DFT results

Zr2GeAsTe2 [P-4m2] | HSE06+D3(BJ) | volume per atom: 20.6 Å³/atom
CuHg2InTe4 [Cm], +3.6% (010) biaxial strain | N12 | volume per atom: 34.1 Å³/atom
BAl2P3 [Immm] | HSE03 | volume per atom: 13.9 Å³/atom
W3Pt6Co2Cu [Cmmm] | r2SCAN meta-GGA | volume per atom: 14.5 Å³/atom
MnIrCoGe [F-43m], external pressure of 6 GPa | GGA-PBEsol | volume per atom: 12.4 Å³/atom
BeCdPo2 [Pmn2_1] | HISS+SOC | volume per atom: 30.9 Å³/atom
SiSeH2 [Cm] | optB88-vdW | volume per atom: 20.4 Å³/atom
Ga3AlPN3 [Pm] | MACE-MPA-0 (machine-learned potential) | volume per atom: 13.4 Å³/atom
KNaZn2P2 [P4mm] | HSE06 hybrid DFT | volume per atom: 21.5 Å³/atom
Hf2PdPt3 [P4mm] | PET-OMAD-S (machine-learned potential) | volume per atom: 16.7 Å³/atom
KHClI [Pm], external pressure of 2 GPa | r2SCAN meta-GGA | volume per atom: 27.5 Å³/atom
RhZnCu4 [F-43m] | HSE06 hybrid DFT | volume per atom: 12.8 Å³/atom